{"compound": "Sr5In (100)", "space_group": "P21/c", "method": "RPBE", "N adsorption energy (RPBE) [eV]": -0.80}